{"compound": "amorphous InGaZnO4 with a low mass density of 5.53 g cm⁻³", "system": "In atom (bonded to 5 O at 2.05 to 2.38 Å), non-defective cell, melt-quench realization 3", "method": "LAK on r2SCAN geometries", "remark": "such values missed their lab check, which had only other elements; a learned potential made the glass", "¹¹⁵In quadrupole coupling C_Q (eQV_zz/h) [MHz]": 149}